HSE run on In-vacancy defect close to the Al₂O₃-on-In₀.₅Ga₀.₅As(001) interface (In₀.₅Ga₀.₅As termination: As), 8.4 Å into In₀.₅Ga₀.₅As from interface 2, lower As-terminated (001) In₀.₅Ga₀.₅As against Al₂O₃, site bonded to 4 As (remark: one site in one model; one charge is only metastable; the defect moves or rebonds away from this site; not converged with the cell's size; this method missed its lab check; includes rebonding) finished: ε_vert(+2→+1) − E_VBM(In₀.₅Ga₀.₅As) = 0.42 eV, energy gained by relaxing the defect in charge state +1 from the geometry of charge state +2 = 0.58 eV, mass-weighted distortion ΔQ (+2/+1) = 12.2 amu^½ Å